Computed values

Q: What does HSE give for manganese at an interstitial site (Mn_i) in HfO2 (#29) (in the lowest-energy configuration along its migration path) (remark: depends on the cell's size; the supercell may bias an open shell's anisotropy; not checked against measurements)?
A: The P_min (q = +3, E_F at VBM), lowest principal value of the elastic dipole tensor P_ij (P > 0 for expansion) is 14.0 eV, the intermediate principal value of the force dipole tensor (elastic dipole, positive for dilation of the crystal) in the +3 charge state, E_F at the valence band top is 19.9 eV and the largest elastic dipole eigenvalue at charge +3, Fermi energy at the valence-band maximum (positive if the lattice expands) is 38.8 eV.

Task: estimate the HSE result for an oxygen dopant on a nitrogen site neighboring an aluminum vacancy (ON–VAl) in AlN (lowest-energy structure taken separately for each charge) (remark: not checked against measurements).
Answer: P_min (q = -1, E_F at VBM), lowest principal value of the elastic dipole tensor P_ij (P > 0 for expansion) -3.3 eV, intermediate principal value of the force dipole tensor (elastic dipole, positive for dilation of the crystal) in the -1 charge state, E_F at the valence band top 5.8 eV and largest elastic dipole eigenvalue at charge -1, Fermi energy at the valence-band maximum (positive if the lattice expands) 10.2 eV

Q: What does HSE give for a tin dopant on a gallium site (SnGa) in InGaZnO4 (#10) (ordered cations, ground-state configuration in each charge state) (remark: not checked against measurements)?
A: The P_min (q = +1, E_F at VBM), lowest principal value of the elastic dipole tensor P_ij (P > 0 for expansion) is 6.8 eV, the intermediate principal value of the force dipole tensor (elastic dipole, positive for dilation of the crystal) in the +1 charge state, E_F at the valence band top is 8.2 eV and the largest elastic dipole eigenvalue at charge +1, Fermi energy at the valence-band maximum (positive if the lattice expands) is 12.7 eV.

Q: What does r²SCAN give for a rhodium dopant on a silicon site (RhSi) in 4H-SiC (#186) (lowest-energy structure taken separately for each charge) (remark: not checked against measurements)?
A: The P_min (q = -1, E_F at VBM), lowest principal value of the elastic dipole tensor P_ij (P > 0 for expansion) is 2.8 eV, the intermediate principal value of the force dipole tensor (elastic dipole, positive for dilation of the crystal) in the -1 charge state, E_F at the valence band top is 9.6 eV and the largest elastic dipole eigenvalue at charge -1, Fermi energy at the valence-band maximum (positive if the lattice expands) is 14.5 eV.

Q: What does r²SCAN give for a boron dopant on a silicon site neighboring a carbon dopant on a nitrogen site (BSi–CN) in β-Si3N4 (lowest-energy structure taken separately for each charge) (remark: not checked against measurements)?
A: The minimum principal component of the elastic dipole tensor for q = 0 (positive = expansive) is -23.6 eV, the P_2 (q = 0), elastic dipole tensor eigenvalue with P_1 ≤ P_2 ≤ P_3 (positive for expansion) is -2.0 eV and the elastic dipole tensor, max. principal value (q = 0, > 0 for expansion) is -0.7 eV.

Q: What does r²SCAN give for a zinc-vacancy complex (ZnSi–VSi) in Si (lowest-energy structure taken separately for each charge) (remark: the spin is unsure)?
A: The P_min (q = -2, E_F at VBM), lowest principal value of the elastic dipole tensor P_ij (P > 0 for expansion) is -11.1 eV, the intermediate principal value of the force dipole tensor (elastic dipole, positive for dilation of the crystal) in the -2 charge state, E_F at the valence band top is -4.2 eV and the largest elastic dipole eigenvalue at charge -2, Fermi energy at the valence-band maximum (positive if the lattice expands) is -4.2 eV.

Task: estimate the GGA-PBEsol result for Ga on In's site next to a vacancy of In in bixbyite In2O3 (Ia-3) (in the lowest form on its migration path) (remark: a rival form or path lies close; not checked against measurements).
Answer: P_min (q = -3, E_F at VBM), lowest principal value of the elastic dipole tensor P_ij (P > 0 for expansion) -5.6 eV, intermediate principal value of the force dipole tensor (elastic dipole, positive for dilation of the crystal) in the -3 charge state, E_F at the valence band top -1.5 eV and largest elastic dipole eigenvalue at charge -3, Fermi energy at the valence-band maximum (positive if the lattice expands) -1.1 eV

Task: estimate the HSE result for cobalt at an interstitial site (Co_i) in sapphire (Al2O3) (lowest-energy structure taken separately for each charge) (remark: the supercell may bias an open shell's anisotropy; not checked against measurements).
Answer: P_min (q = +2, E_F at VBM), lowest principal value of the elastic dipole tensor P_ij (P > 0 for expansion) 9.2 eV, intermediate principal value of the force dipole tensor (elastic dipole, positive for dilation of the crystal) in the +2 charge state, E_F at the valence band top 9.2 eV and largest elastic dipole eigenvalue at charge +2, Fermi energy at the valence-band maximum (positive if the lattice expands) 38.6 eV

Task: estimate the r²SCAN result for a zirconium dopant on a gallium site neighboring a gallium vacancy (ZrGa–VGa) in beta-Ga2O3 (in the lowest-energy configuration along its migration path) (remark: depends on the cell's size; a rival form or path lies close; not checked against measurements).
Answer: P_min (q = -2, E_F at VBM), lowest principal value of the elastic dipole tensor P_ij (P > 0 for expansion) 3.1 eV, intermediate principal value of the force dipole tensor (elastic dipole, positive for dilation of the crystal) in the -2 charge state, E_F at the valence band top 8.9 eV and largest elastic dipole eigenvalue at charge -2, Fermi energy at the valence-band maximum (positive if the lattice expands) 19.0 eV

Task: estimate the HSE result for a gallium vacancy (VGa) in GaN (lowest-energy structure taken separately for each charge) (remark: not checked against measurements).
Answer: P_min (q = -1, E_F at VBM), lowest principal value of the elastic dipole tensor P_ij (P > 0 for expansion) 2.8 eV, intermediate principal value of the force dipole tensor (elastic dipole, positive for dilation of the crystal) in the -1 charge state, E_F at the valence band top 2.9 eV and largest elastic dipole eigenvalue at charge -1, Fermi energy at the valence-band maximum (positive if the lattice expands) 7.0 eV

Task: estimate the HSE result for Si on Ge's site next to a vacancy of Ge in rutile GeO2 (P42/mnm) (in its lowest form at each charge) (remark: the supercell may bias an open shell's anisotropy; not checked against measurements).
Answer: P_min (q = -3, E_F at VBM), lowest principal value of the elastic dipole tensor P_ij (P > 0 for expansion) -3.5 eV, intermediate principal value of the force dipole tensor (elastic dipole, positive for dilation of the crystal) in the -3 charge state, E_F at the valence band top 7.2 eV and largest elastic dipole eigenvalue at charge -3, Fermi energy at the valence-band maximum (positive if the lattice expands) 9.5 eV

Q: What does DD-r2SCAN give for an aluminum dopant on a silicon site (AlSi) in sinoite (Si2N2O) (lowest-energy structure taken separately for each charge) (remark: the supercell may bias an open shell's anisotropy; not checked against measurements)?
A: The minimum principal component of the elastic dipole tensor for q = 0 (positive = expansive) is 2.9 eV, the P_2 (q = 0), elastic dipole tensor eigenvalue with P_1 ≤ P_2 ≤ P_3 (positive for expansion) is 6.3 eV and the elastic dipole tensor, max. principal value (q = 0, > 0 for expansion) is 8.9 eV.

Q: What does HSE give for silver at an interstitial site (Ag_i) in low quartz (SiO2) (lowest-energy structure taken separately for each charge) (remark: not checked against measurements)?
A: The P_min (q = +1, E_F at VBM), lowest principal value of the elastic dipole tensor P_ij (P > 0 for expansion) is 2.0 eV, the intermediate principal value of the force dipole tensor (elastic dipole, positive for dilation of the crystal) in the +1 charge state, E_F at the valence band top is 2.2 eV and the largest elastic dipole eigenvalue at charge +1, Fermi energy at the valence-band maximum (positive if the lattice expands) is 7.4 eV.

Task: estimate the HSE result for a boron dopant on a magnesium site neighboring a boron dopant on a magnesium site (BMg–BMg) in MgO (lowest-energy structure taken separately for each charge) (remark: not checked against measurements).
Answer: P_min (q = +2, E_F at VBM), lowest principal value of the elastic dipole tensor P_ij (P > 0 for expansion) 0.3 eV, intermediate principal value of the force dipole tensor (elastic dipole, positive for dilation of the crystal) in the +2 charge state, E_F at the valence band top 5.5 eV and largest elastic dipole eigenvalue at charge +2, Fermi energy at the valence-band maximum (positive if the lattice expands) 14.8 eV

Task: estimate the HSE result for an aluminum dopant on a zirconium site (AlZr) in monoclinic ZrO2 (#14) (lowest-energy structure taken separately for each charge) (remark: not checked against measurements).
Answer: P_min (q = -1, E_F at VBM), lowest principal value of the elastic dipole tensor P_ij (P > 0 for expansion) -14.4 eV, intermediate principal value of the force dipole tensor (elastic dipole, positive for dilation of the crystal) in the -1 charge state, E_F at the valence band top -6.3 eV and largest elastic dipole eigenvalue at charge -1, Fermi energy at the valence-band maximum (positive if the lattice expands) -1.9 eV

Q: What does r²SCAN give for a ruthenium substitutional (RuGe) in Ge (lowest-energy structure taken separately for each charge)?
A: The P_min (q = -1, E_F at VBM), lowest principal value of the elastic dipole tensor P_ij (P > 0 for expansion) is -1.7 eV, the intermediate principal value of the force dipole tensor (elastic dipole, positive for dilation of the crystal) in the -1 charge state, E_F at the valence band top is -1.0 eV and the largest elastic dipole eigenvalue at charge -1, Fermi energy at the valence-band maximum (positive if the lattice expands) is 1.6 eV.